Calculated properties

Hf7Ge2N10 (space group P-3m1) was studied in r2SCAN, where its polarization contrast in reflectance at 800 nm equals 3 points.
Within r2SCAN, Ti₆Ge₂N₉ (space group P3̄m1) is found to have a polarization contrast in reflectance at 800 nm of 3 points.
Within PBEsol, half-Heusler MgCuSn (wavelength: 800, thickness: 10) is found to have a polarization contrast in reflectance at 800 nm of 0 points.